the scandium nickel rhodium carbide Sc2Ni2Rh4C in I4/mmm, #139 was studied in r²SCAN, where its logarithmic volume derivative of the magnetic moment equals 1.15 and its incompressibility K equals 203 GPa. A-site-ordered perovskite YCu3Mn4O12 in Im-3, #204 was studied in r2SCAN+U, where its bulk modulus B equals 220 GPa. Within r²SCAN, the yttrium aluminum selenide Y5AlSe4 in I4/m, #87 is found to have a C16 of 20.2 GPa. Within r2SCAN+U, Cu2VO3(PO4) in Cm, #8 is found to have a ⟨V_Bader⟩(Cu) of 10.5 Å³, a ⟨V_Bader⟩(V) of 7.2 Å³, a ⟨V_Bader⟩(P) of 2.8 Å³ and a ⟨V_Bader⟩(O) of 14.3 Å³.